{"compound": "(110) TiAuAl surface", "space_group": "I4mm, No. 107", "system": "8.3 Å thick", "method": "r2SCAN", "density of states within about 0.2 eV of the Fermi energy [states/eV per atom]": 0.847}
{"compound": "(111) Mn3Ir surface", "space_group": "Pm-3m, No. 221", "system": "6.2 Å thick", "method": "PBEsol", "remark": "doubtful", "density of states within about 0.2 eV of the Fermi energy [states/eV per atom]": 1.028, "spin polarisation near the Fermi level [%]": 1.67}
{"compound": "(110) Nb3Ag2 surface", "space_group": "I4/mmm, No. 139", "system": "9.5 Å thick", "method": "r2SCAN", "density of states within about 0.2 eV of the Fermi energy [states/eV per atom]": 0.653}
{"compound": "(110) MgHfCuZn surface", "space_group": "F-43m, No. 216", "system": "6.7 Å thick", "method": "PBEsol", "density of states within about 0.2 eV of the Fermi energy [states/eV per atom]": 0.766}
{"compound": "(110) Ti4RuFe3 surface", "space_group": "P4/mmm, No. 123", "system": "8.4 Å thick", "method": "HSE06", "density of states within about 0.2 eV of the Fermi energy [states/eV per atom]": 0.508}
{"compound": "(010) TaRh2 surface", "space_group": "Cmmm, No. 65", "system": "17.9 Å thick", "method": "LDA", "density of states within about 0.2 eV of the Fermi energy [states/eV per atom]": 0.561}
{"compound": "(001) PdAuCu3 surface", "space_group": "C2/c, No. 15", "system": "4.3 Å thick", "method": "r2SCAN", "density of states within about 0.2 eV of the Fermi energy [states/eV per atom]": 0.423}
{"compound": "Ca5Pd4Au", "space_group": "P4/mmm, No. 123", "method": "HSE06", "remark": "doubtful", "density of states within about 0.2 eV of the Fermi energy [states/eV per atom]": 0.299}
{"compound": "(101) LaAu2Ag2 surface", "space_group": "I4/mmm, No. 139", "system": "11.5 Å thick", "method": "r2SCAN", "density of states within about 0.2 eV of the Fermi energy [states/eV per atom]": 0.438}
{"compound": "(001) Mn2Fe surface", "space_group": "C2/c, No. 15", "system": "3.9 Å thick", "method": "vdW-DF-cx", "density of states within about 0.2 eV of the Fermi energy [states/eV per atom]": 1.132}
{"compound": "Mo2GaC", "system": "(10-10) slab, about 8 Å thick, with indium in place of the outermost gallium", "method": "r2SCAN", "density of states within about 0.2 eV of the Fermi energy [states/eV per atom]": 0.696}
{"compound": "(100) Ti2WB2 surface", "space_group": "P4/mbm, No. 127", "system": "12.0 Å thick", "method": "r2SCAN+D3(BJ)-ATM", "density of states within about 0.2 eV of the Fermi energy [states/eV per atom]": 0.514}
{"compound": "Fe6Co", "space_group": "R-3m, No. 166", "method": "PBEsol", "density of states within about 0.2 eV of the Fermi energy [states/eV per atom]": 0.848, "spin polarisation near the Fermi level [%]": 36.45, "shear modulus (VRH average) [GPa]": 99.25, "polycrystalline Young's modulus (Hill) [GPa]": 257.0, "C11 [GPa]": 357.9, "C12 [GPa]": 146.9}
{"compound": "(100) Y5Sn3 surface", "space_group": "I4/mcm, No. 140", "system": "11.9 Å thick", "method": "PBEsol", "density of states within about 0.2 eV of the Fermi energy [states/eV per atom]": 1.148}
{"compound": "MgPt2Si2", "space_group": "C2/m, No. 12", "method": "HSE06", "density of states within about 0.2 eV of the Fermi energy [states/eV per atom]": 0.229}
{"compound": "La2BiTe", "space_group": "I41/amd", "method": "HISS", "density of states within about 0.2 eV of the Fermi energy [states/eV per atom]": 0.383}
{"compound": "(110) Ca2RuRhO6 surface", "space_group": "C2/m, No. 12", "system": "5.9 Å thick", "method": "r2SCAN", "density of states within about 0.2 eV of the Fermi energy [states/eV per atom]": 0.392, "spin polarisation near the Fermi level [%]": 2.72, "highest spin moment of any atom [μB]": 1.135}
{"compound": "(110) ScZrRuGa surface", "space_group": "P4mm, No. 99", "system": "4.6 Å thick", "method": "PBEsol", "remark": "doubtful", "density of states within about 0.2 eV of the Fermi energy [states/eV per atom]": 0.916}
{"compound": "CuCoS2", "system": "(11-20) film, about 12 Å thick (on the ordered crystal's own axes), with Cd for the outermost Co", "method": "r2SCAN", "density of states within about 0.2 eV of the Fermi energy [states/eV per atom]": 0.475}
{"compound": "(110) Ba3Au2Ge4 surface", "space_group": "C2/m, No. 12", "system": "8.3 Å thick", "method": "optB88-vdW", "density of states within about 0.2 eV of the Fermi energy [states/eV per atom]": 0.633}
{"compound": "Ca3Mg4", "space_group": "P63/m", "system": "(0001) surface, 5.4 Å film", "method": "rMS-RPBEl", "remark": "doubtful", "density of states within about 0.2 eV of the Fermi energy [states/eV per atom]": 1.247}
{"compound": "(101) IrRh4In5 surface", "space_group": "P4/mmm, No. 123", "system": "12.2 Å thick", "method": "TM", "density of states within about 0.2 eV of the Fermi energy [states/eV per atom]": 0.495}
{"compound": "Ca2RhZn3", "system": "(10-10) slab, slab thickness of about 9 Å, indexed in the ordered cell, Ca atoms nearest the surface replaced with Ba", "method": "HSE06", "density of states within about 0.2 eV of the Fermi energy [states/eV per atom]": 0.479}
{"compound": "(010) η-AuSn4 surface", "space_group": "Ccce, No. 68", "system": "11.8 Å thick", "method": "r2SCAN", "remark": "doubtful", "density of states within about 0.2 eV of the Fermi energy [states/eV per atom]": 0.459}